| Compound | Symmetry | Method | E_form [eV atom⁻¹] |
|---|---|---|---|
| Li2TlBr2Cl | P-4m2, no. 115 | r²SCAN | -1.6 |